Simulation summary

Within r2SCAN, Co impurity at the hcp Ru (10-12)[1-210] symmetric tilt GB (with 1.46 solute atoms per square nanometre) (remark: this method missed its lab check) is found to have a segregation energy at the most favorable segregation site, referenced to the lowest-energy bulk Ru site (negative means segregation is favorable) of -0.55 eV.